Calculated properties

Crystal  System  Functional  Remark  Oxygen-17 quadrupolar coupling C_Q [MHz]
melt-quenched amorphous InGaZnO4 (quench rate 270 K/ps)  O atom (bonded to 2 In, 1 Ga and 1 Zn; 2.80 Å from the defect) at interstitial H (charge -1; as H on metal; nearest metals Zn at 1.6 Å, In at 1.9 Å, Zn at 2.9 Å, In at 3.1 Å and Ga at 3.2 Å)  HSE06 on r2SCAN geometries  such values missed their lab check; a learned potential made the glass; usually not the lowest form at this charge  -2.74